Simulation summary

## Ni3Al (Pm-3m), Br trapped at a vacancy of Al
PBEsol on rescaled r²SCAN geometries results
remark: not checked against measurements; run without spin, though r2SCAN would give the crystal moments; the small cell strains the interstitial, raising its energy
common logarithm of the vacancy content per matrix atom that puts half of the Br in Br–vacancy complexes at 100 °C: -73.5
common logarithm of the vacancy content per matrix atom that puts half of the Br in Br–vacancy complexes at 400 °C: -41.3
common logarithm of the vacancy content per matrix atom that puts half of the Br in Br–vacancy complexes at 800 °C: -26.4

## aqueous conversion of [Bi(SO4)2(H2O)6]⁻ (distorted dodecahedral, singlet, ligand bound by 2 sulfuryl O) to [Bi(SO4)2(H2O)4]⁻ (pentagonal bipyramidal, singlet, ligand bound by 3 sulfuryl O), balanced by liquid water; ligand, in any protonation state: sulfate
LC-ωPBE-D3(BJ)/SMD//B3LYP-D4 with no outer waters results
remark: not checked against measurements
ΔG°(25 °C): -2.3 kJ/mol